At the PET-OMat-S (machine-learned potential) level, Li7NbO6 [R3] (biaxial ε_∥ = +2%, (0001) plane) shows an E_strained − E_unstrained of 3.785 meV atom⁻¹ and an average in-plane normal stress (+ tensile, − compressive) of 3.103 GPa. At the r²SCAN level, HgZnS2 [P63mc] (+1.5% uniaxial strain along [1-100]) shows a mean transverse strain ε_trans of -0.492 %. At the r²SCAN+D3(BJ) level, phenacite-type Ge3N4 shows a calculated energy gap of 2.4 eV. According to GGA-PBEsol, Si3C [P-4m2] has a min. optical phonon freq. at Γ (imag. as negative) of 173.7 cm-1. According to HSE06@PBE, CaPbPt3O8 [R3m] has a calculated direct gap E_g,dir of 2.047 eV. According to rev-vdW-DF2, ordered Sn0.5Ge0.5Te2 [Cmc2_1] (biaxial ε_∥ = +1.5%, (010) plane) has a DOS within ~0.4 eV of E_F of 0.460 states/eV per atom. According to r²SCAN, CuInSnO4 [Pmc2_1] (under 2.5 GPa) has a lattice parameter along the a axis of 3.177 Å, a b of 9.652 Å, a c-axis length of 5.376 Å, a ρ of 7.274 g/cm3, a mean nearest-neighbour (NN) spacing of 2.099 Å and a minimum distance from Cu to its nearest neighbors of 2.165 Å. According to GGA-PBEsol, ordered AlAs0.25Sb0.75 [I-42m] (biaxial ε_∥ = -2.4%, (001) plane) has a hole conductivity effective mass (directional harmonic mean) of 0.189 mₑ, an E_strained − E_unstrained of 9.032 meV atom⁻¹ and an average in-plane normal stress (+ tensile, − compressive) of -2.217 GPa. According to GGA-PBE, Fe2P-type BaCl2 (-1.5% strain applied along the [11-20] axis) has an electron effective mass of 0.61 mₑ. According to r²SCAN+rVV10, Sr3ZrHfTiO9 [Amm2] (+1.5% biaxial strain in the (100) plane) has a calculated direct gap E_g,dir of 3.267 eV. According to GGA-PBE, KNa2AgO2 [I4mm] has a V/N of 19 Å³ per atom. At the rVV10 level, CdS [P6_3mc] (in the CdSe lattice) shows an electron effective mass of 0.07 mₑ. Experimentally, unstrained CdS (P63mc) has an electron mass of 0.2 m_e (0 K).